Within LDA, Sb substituting for Te in ZnGaAlSe3Te [P1] (1 in 5) is found to have a total magnetic moment per cell of 1 μ_B and a largest local spin magnetic moment μ_spin of 0.672 μ_B.

The Bi_Cd defect (site 1 of 2) in ordered Cd₀.₅Hg₀.₅S₀.₅Se₀.₅ [Pm, monoclinic] (1 in every 8 substituted) was studied in r2SCAN, where its lattice constant a equals 6.981 Å, its b lattice parameter equals 4.305 Å, its lattice parameter c equals 7.498 Å, its ⟨d⟩ from the doped site to its 4 NNs equals 2.781 Å and its volume change per atom equals 2.734 %.

Within LDA, ordered GeS₀.₂₅Se₀.₅Te₀.₂₅ [Pm, monoclinic] is found to have a calculated minimum direct band gap of 0.781 eV.

Within HISS, the Se_Br defect (next to 6 K) in Br3 Cs1 K2 [P3̄m1, trigonal] (1 in every 12 substituted) is found to have a calculated largest gap near EF of 2.420 eV, a calculated gap between the highest occupied and lowest unoccupied levels of 2.299 eV, a total magnetic moment per cell of 1 μ_B and a largest local spin magnetic moment μ_spin of 0.833 μ_B.